First-principles data

Compound  Space group  Case  Method  Remark  Formation enthalpy [eV]
trigonal C₄SiTa₄Ti₃  P3m1  neutral point defect Si_C (site 2 of 4), 48-atom cell, from the pure elements  PET-MAD-S 1.6 (machine-learned potential)  -  3.56
monoclinic Mg₅P₈  C2/m  neutral point defect Vac_P (site 3 of 3), 26-atom cell, P-rich  PBEsol  -  1.42
Ca2Cu3ZnGa4  P-4m2  neutral Ga-on-Cu antisite (5-fold site), 30-atom cell, from the pure elements  HSE06  doubtful: it includes the strain energy of another functional's geometry  -0.21
orthorhombic Al₄O₇V  Cmcm  neutral point defect Va_V, 48-atom cell, from the pure elements  r2SCAN+D3(BJ)  -  3.19